Calculated properties

At the DFT (r2SCAN) level, Sc$_{5}$Te$_{8}$ (C2/m) shows a cell volume per atom of 31 Å³ per atom.
According to r2SCAN+rVV10, the (-111) surface of RhTe7Se32 (P1) (remark: perhaps lowered by a distortion) has an E$_{surf}$ of 0.2 J/m^2.
According to r2SCAN+U, AlVO$_{3}$ (R3c) has a shear modulus G of 102 GPa and an E of 267 GPa.
At the DFT (r2SCAN) level, the (10-14) surface of NaZn4As3 (R-3m) shows a non-dissociative H$_{2}$O adsorption energy with the r2SCAN functional of -0.59 eV.